a-In-Ga-O (cation ratio In:Ga = 3:1), O atom (bonded to 2 In and 1 Ga; 3.42 Å from the defect) at an O vacancy holding two H (charge +2; as one H on metal and a hydroxyl; the missing O was bonded to 1 In and 2 Ga; nearest metals Ga at 1.7 Å, Ga at 2.2 Å, In at 2.4 Å, In at 3.2 Å and Ga at 3.4 Å) | r2SCAN (remark: such values missed their lab check; a learned potential made the glass; includes a lasting rearrangement of the glass) | ¹⁷O quadrupole coupling constant (C_Q) 5.50 MHz | quadrupolar asymmetry parameter ηQ 0.50
a-In-Ga-O (cation ratio In:Ga = 1:1), O atom (bonded to 1 In and 2 Ga at 1.85 to 2.14 Å), quenched, defect-free, sample ID 3 | LAK on r2SCAN geometries (remark: such values missed their lab check; a learned potential made the glass) | ¹⁷O quadrupole coupling constant (C_Q) 5.38 MHz
InGaZnO₄ in the amorphous state, O atom (bonded to 2 In, 1 Ga and 1 Zn; 3.65 Å from the defect) at an O vacancy (charge +2; the missing O was bonded to 2 In and 2 Ga; nearest metals Ga at 2.2 Å, In at 2.3 Å, Ga at 2.3 Å, In at 2.7 Å and Zn at 3.0 Å) | LAK on r2SCAN geometries (remark: such values missed their lab check; a learned potential made the glass; includes a lasting rearrangement of the glass) | ¹⁷O quadrupole coupling constant (C_Q) -3.08 MHz
amorphous indium gallium zinc oxide with an atomic ratio of In:Ga:Zn = 1:3:6, O atom (bonded to 1 In, 1 Ga and 1 Zn; 3.21 Å from the defect) at an O vacancy holding one H (charge -1; as H on metal; the missing O was bonded to 1 Ga and 3 Zn; nearest metals Ga at 1.8 Å, Zn at 1.9 Å, Zn at 2.2 Å, Zn at 2.6 Å and Zn at 3.3 Å) | HSE06 on r2SCAN geometries (remark: such values missed their lab check; a learned potential made the glass; metals trap two of the electrons, and in HSE06 such forms are almost never as stable as charge +1) | ¹⁷O quadrupole coupling constant (C_Q) 5.61 MHz